Calculations on NaIrO3 (space group Cmcm, orthorhombic) with r²SCAN+rVV10 yield a density of 7.97 g/cm³, an energy above competing phases of -11 meV/atom, a cohesive energy of 4.67 eV/atom and a states at Fermi level of 0.46 per eV per atom.
With r²SCAN+U, we obtain for K2Ni3F8 (space group R-3m, rhombohedral) a density of 3.48 g/cm³ and an energy above competing phases of 71 meV/atom.
With r²SCAN, we obtain for Ba2BiGa11O20 (space group Cm, monoclinic) a density of 5.82 g/cm³, an energy above competing phases of 7 meV/atom and a cohesive energy of 4.96 eV/atom.
With PBEsol, we obtain for ZnGaAsS (space group R3m, rhombohedral) a density of 4.78 g/cm³ and an energy above competing phases of 39 meV/atom.
Calculations on Pd6Au3Pb (space group P21/m) with r²SCAN yield a density of 14.43 g/cm³, an energy above competing phases of 35 meV/atom, a cohesive energy of 3.93 eV/atom and a states at Fermi level of 0.39 per eV per atom.
Calculations on Mg7Ge9O24 (space group R3, rhombohedral) (spin-unpolarized) with r²SCAN+U yield a density of 5.04 g/cm³.
With r²SCAN, we obtain for Hf4BN2 (space group Cmcm, orthorhombic) a density of 13.14 g/cm³, an energy above competing phases of 57 meV/atom, a cohesive energy of 7.22 eV/atom and a states at Fermi level of 0.28 per eV per atom.
With r²SCAN, we obtain for CsZn4P3 (space group P4/mmm, tetragonal) a density of 4.72 g/cm³, an energy above competing phases of -45 meV/atom and a cohesive energy of 2.51 eV/atom.
Calculations on KCuTe (space group P63/mmc, hexagonal) with r²SCAN+rVV10 yield a density of 4.56 g/cm³, an energy above competing phases of 2 meV/atom and a cohesive energy of 3.21 eV/atom.
With r²SCAN+rVV10, we obtain for Zr7WN8 (space group Fm-3m, cubic) a density of 8.29 g/cm³, an energy above competing phases of 85 meV/atom, a cohesive energy of 7.30 eV/atom and a states at Fermi level of 0.37 per eV per atom.
Calculations on ordered AlSb0.5As0.5 (space group I-42d, tetragonal) with r²SCAN+rVV10 yield a density of 4.04 g/cm³, an energy above competing phases of 18 meV/atom and a cohesive energy of 3.74 eV/atom.
With r²SCAN, we obtain for YPt2Zn9 (space group I41/amd, tetragonal) a density of 9.47 g/cm³, an energy above competing phases of 21 meV/atom, a cohesive energy of 2.83 eV/atom and a states at Fermi level of 0.43 per eV per atom.
Calculations on InTeS (space group P21/c, monoclinic) with r²SCAN+rVV10 yield a density of 5.50 g/cm³, an energy above competing phases of 58 meV/atom and a cohesive energy of 3.24 eV/atom.
Calculations on Au9Zn4 (space group I4/m) with r²SCAN yield a density of 15.82 g/cm³, an energy above competing phases of 11 meV/atom, a cohesive energy of 2.98 eV/atom and a states at Fermi level of 0.27 per eV per atom.
Calculations on DyTiSi (space group P4/nmm, tetragonal) with r²SCAN yield a density of 6.43 g/cm³, an energy above competing phases of -34 meV/atom and a states at Fermi level of 0.41 per eV per atom.
Calculations on Al2CTe (space group I-42d, tetragonal) with r²SCAN yield a density of 4.31 g/cm³, an energy above competing phases of 103 meV/atom and a cohesive energy of 4.53 eV/atom.
With r²SCAN, we obtain for Hf2Be2Ga (space group P4/mbm, tetragonal) a density of 9.94 g/cm³, an energy above competing phases of -11 meV/atom, a cohesive energy of 5.03 eV/atom and a states at Fermi level of 0.34 per eV per atom.
Calculations on Er2HfS5 (space group Pnma, orthorhombic) with HSE06 yield a density of 7.08 g/cm³ and an energy above competing phases of 31 meV/atom.
With r²SCAN+rVV10, we obtain for RhSnS (space group P21/c, monoclinic) a density of 7.58 g/cm³, an energy above competing phases of -14 meV/atom and a cohesive energy of 4.76 eV/atom.
Calculations on Mg4Al3Cr4AsS16 (space group P2/m) with r²SCAN yield a density of 3.02 g/cm³, an energy above competing phases of 24 meV/atom and a cohesive energy of 4.12 eV/atom.
With r²SCAN, we obtain for Hf3SiN (space group Cmcm, orthorhombic) a density of 12.13 g/cm³, a cohesive energy of 6.96 eV/atom and a states at Fermi level of 0.398 per eV per atom.
With r²SCAN+rVV10, we obtain for PbGeS2 (space group P21/m, monoclinic) a density of 6.00 g/cm³, an energy above competing phases of 86 meV/atom and a cohesive energy of 3.76 eV/atom.
Calculations on Mo2Ga (space group P-3m1, trigonal) with r²SCAN yield a density of 9.46 g/cm³, an energy above competing phases of 163 meV/atom, a cohesive energy of 4.71 eV/atom and a states at Fermi level of 0.57 per eV per atom.
With r²SCAN+rVV10, we obtain for Sc6Te2Se (space group Pnma) a density of 4.99 g/cm³, an energy above competing phases of 2 meV/atom, a cohesive energy of 4.71 eV/atom and a states at Fermi level of 0.73 per eV per atom.